Formula, Case, Method, Remark, Isotropic ²⁷Al HFCC [MHz], ²⁷Al anisotropic hyperfine constant b (A∥ = a + 2b) [MHz]
α-Al2O3, "complex formed by a magnesium atom occupying an aluminum lattice site and a magnesium atom occupying an aluminum lattice site, charge 0, spin 1, about Ci symmetry, nucleus: Al with 6 O at 1.83 to 1.98 Å, 1.96 Å from the atom with the most spin, mean of 2 alike", r2SCAN on HSE06 geometries, the isotropic part lacks core polarization, -6.09, 0.36
wurtzite AlN, "complex formed by the nitrogen vacancy and a scandium atom occupying an aluminum lattice site, charge -1, spin 1, about Cs symmetry, nucleus: Al with 3 N at 1.92 to 1.94 Å, 2.87 Å from the atom with the most spin, mean of 2 alike", DFT-HSE06, the isotropic part lacks core polarization, 131, 8.94